Calculations on the (110) surface of Y3RhPd2InSn2 [Amm2] (3.6 Å film) with DFT-PBEsol yield a WF of 3.32 eV.